Calculated properties

crystal, case, functional, net spin moment of the cell [μB], largest spin moment on one atom [μB]
rocksalt barium monoxide, "substitutional Si impurity at the O site (Si_O), 1 out of 27", Hartree-Fock, 2, 0.539